amorphous InGaZnO4 of low density (5.53 g/cm³), O atom (bonded to 1 In and 2 Ga at 1.83 to 2.19 Å), defect-free, quenched sample 3 by LAK on r2SCAN geometries (remark: such values missed their lab check; a learned potential made the glass) => quadrupole coupling C_Q of ¹⁷O 4.53 MHz